formula	space group	case	method	remark	result
β-trisilicon tetranitride	-	(P_Si + O_i) complex	HSE06	-	binding energy E_b (P_Si^{+} + O_i^{0} → (P_Si–O_i)^{+}, energy cost of separating the pair) -0.05 eV; binding energy E_b (P_Si^{+} + O_i^{-} → (P_Si–O_i)^{0}, energy cost of separating the pair) 1.13 eV
monoclinic NaHSO4·H2O(010) surface	Cc, No. 9	HO termination above H, from the bulk band edges	r²SCAN	-	VBM depth below vacuum 7.78 eV
orthorhombic NdIrIn2(001) surface	Cmcm, No. 63	In termination above NdIr	r²SCAN	-	surface energy per unit area 1.15 J/m^2
calcite-type indium(III) borate	-	In_i center	r2SCAN with HSE06 band edges	further charges may be stable	emission FWHM at 300 K for hole capture in charge state +2 0.72 eV
CdGaAsS	R3m	N on S's site	r2SCAN with HSE06 band edges	-	(0/-) charge transition level above the VBM 0.04 eV; (0/-) charge transition level below the CBM 1.35 eV
monoclinic NaVO2F2	P2_1, No. 4	F_i center	r2SCAN with HSE06 band edges	-	unpaired-electron count n_unp at a net charge of +2 1; unpaired-electron count n_unp at a net charge of +1 0.00; unpaired-electron count n_unp at a net charge of -1 0.00
wurtzite gallium mononitride	P6_3mc, No. 186	(Cd_Ga + P_N) complex	r²SCAN	Cd_Ga–P_N(+5) can rearrange into a lower defect; Cd_Ga–P_N(+5) may not be converged; Cd_Ga–P_N(+4) can rearrange into a lower defect; Cd_Ga–P_N(+4) may not be converged; Cd_Ga–P_N can rearrange into a lower defect	(5+/4+) charge transition level above the VBM -0.05 eV
tetragonal monostrontium ruthenate	I4/mcm, No. 140	dilute F_O center	r²SCAN	with a chemical potential of -1.92 eV for the replaced atom	ΔH_sol (elemental solute reference) -2.68 eV
In2(CN2)3	R-3c	Sm on In's site, in equilibrium with the phases into which the crystal would decompose	r2SCAN with HSE06 band edges	-	defect formation energy ΔH_D,q (q = 0, E_F = E_V) 0.52 eV
MgO	Fm-3m	(210) surface, ending in MgO over MgO	r²SCAN	-	outward relaxation of surface Mg atoms relative to the slab center -0.07 angstrom; outward relaxation of surface O atoms relative to the slab center 0.01 angstrom
triclinic BaCu2SnSeS3(010) surface	P1, No. 1	a half-occupied layer of Ba termination above Se, from the bulk band edges	HSE06	-	conduction band minimum below the vacuum level 2.15 eV
FeAlF5	Immm	(010) surface, ending in F over FeAlF3	r2SCAN+U	-	surface energy per unit area 0.69 J/m^2
rhombohedral Cd4Te3Se	R3m, No. 160	Vac_Te center, Wyck. 3a, frac. coords. 0 0 0.94	HSE06	-	(2+/0) charge transition level above the VBM 0.86 eV; (2+/0) charge transition level below the CBM 0.33 eV
Ba2Ge	Pnma	(100) surface, ending in Ba over Ba and 2 Ge	r²SCAN	The ionisation energy lies outside the usual range, so it may be wrong	outward relaxation of surface Ba atoms relative to the slab center -0.39 angstrom
bulk Janus 2H-molybdenum sulfoselenide	-	Nb_Mo center, growth conditions most conducive to defect formation	r2SCAN+rVV10 with HSE06 band edges	-	defect formation energy at mid-gap -0.23 eV
Co3Ga2Ge2	Immm	(011) surface, ending in Ga over Co	r²SCAN	-	vacuum work function 4.67 eV